Calculated properties

PBEsol predicts that W2Re [No. 69] has a lowest optical phonon at the zone centre (negative if imaginary) of 96.99 cm⁻¹.
GFN1-xTB (tight binding) gives ordered In0.5Ga1.5O3 [No. 146] (-0.75% uniaxial deformation along [0001]) a volume of 11.0 Å³/atom.